First-principles data

r2SCAN+SOC gives Ru4MoHf5 [P4/mmm] a density of electronic states g(E) within roughly 0.2 eV on either side of the Fermi level of 0.428 states/eV per atom.

DFT-r2SCAN gives the (101) surface of Rh2Co3 [I4/mmm] (7.7 Å film) a magnetic moment of 1.50 Bohr magnetons per atom.

PET-OMat-S (machine-learned potential) gives a neutral Cr monovacancy (V_Cr) in Co3Cr [P4/mmm] (32-atom cell, Co-rich) an E_form of 2.23 eV.

vdW-DF2 predicts that Pb2Ga19N9P12 [P1] (far pair) has a calculated E_LUMO − E_HOMO of 0.000 eV.